First-principles data

Formula  Symmetry  Method  Remark  B/G  Longitudinal wave speed c_L [km s⁻¹]  Transverse speed of sound [km s⁻¹]  Average speed of sound [km s⁻¹]  θ_D [K]  Amorphous limit of the lattice thermal conductivity [W/(m·K)]
La2ScPt4Ge3  P-4m2  r2SCAN  metallic, and in good metals electrons carry most of the heat  4.98  3.78  1.50  1.70  186  0.51
Zn4MgY2  C2/m  r2SCAN  metallic, and in good metals electrons carry most of the heat  1.75  4.68  2.66  2.96  325  0.76
Al3GaZn4Ba2  P-4m2  r2SCAN  metallic, and in good metals electrons carry most of the heat  1.64  4.29  2.49  2.76  291  0.65
Ag11La3  Immm  r2SCAN  metallic, and in good metals electrons carry most of the heat  3.91  3.47  1.51  1.71  181  0.46
Cu4Pd5Fe  P4/mmm  r2SCAN  metallic, and in good metals electrons carry most of the heat  3.54  4.80  2.17  2.45  307  0.90
GaCu3BaS4  P3_221  r2SCAN  -  2.09  4.89  2.65  2.95  325  0.77
FeV3As4  Pm  r2SCAN  metallic, and in good metals electrons carry most of the heat  1.48  5.31  3.16  3.50  414  1.0
RhBaN  P4_2/mmc  r2SCAN  metallic, and in good metals electrons carry most of the heat  2.36  4.77  2.48  2.78  302  0.72
Au3Tm  Pmmn  r2SCAN  metallic, and in good metals electrons carry most of the heat  3.57  3.20  1.44  1.63  181  0.47
cubic MnKCl3  -  r2SCAN+U  -  1.94  4.82  2.67  2.97  301  0.65
C4H3N3O4Zn  Pca21  r2SCAN+rVV10  -  3.69  3.53  1.58  1.78  236  0.74
C6H10N8O8Zn3  P2_1/c  r2SCAN+rVV10  -  2.14  4.32  2.32  2.59  357  1.1
Y2Pd4InAl  P-3m1  r2SCAN  metallic, and in good metals electrons carry most of the heat  3.13  4.47  2.12  2.38  263  0.67
GdAuPb  F-43m  r2SCAN  metallic, and in good metals electrons carry most of the heat  2.13  3.29  1.77  1.97  197  0.43
Sn3IrRh2La3  P-62m  r2SCAN  metallic, and in good metals electrons carry most of the heat  3.11  3.97  1.88  2.12  222  0.53
GaCd2NaS4  I-42m  r2SCAN  -  3.25  4.32  2.02  2.27  234  0.56
SrB2F8  C2/m  r2SCAN  -  3.22  4.51  2.12  2.38  315  0.96
BiBa4PO  I4mm  r2SCAN+rVV10  -  1.99  3.40  1.87  2.08  190  0.37
WBi6O12  R-3  r2SCAN  -  2.39  3.37  1.75  1.95  233  0.61
La2SnGe2  P4/mbm  r2SCAN  metallic, and in good metals electrons carry most of the heat  3.10  3.71  1.76  1.98  198  0.45
WFeB  Pnma  r2SCAN  metallic, and in good metals electrons carry most of the heat  1.62  6.27  3.65  4.05  552  1.6
Ga5RhY3  P-62m  r2SCAN  metallic, and in good metals electrons carry most of the heat  1.47  5.14  3.07  3.39  375  0.86
KDy(C2O4)(SO4)·H2O  P21/c  r2SCAN+rVV10  -  2.12  5.02  2.70  3.02  399  1.1
Pd5TiSc4  P4/mmm  r2SCAN  metallic, and in good metals electrons carry most of the heat  3.68  4.88  2.18  2.46  282  0.76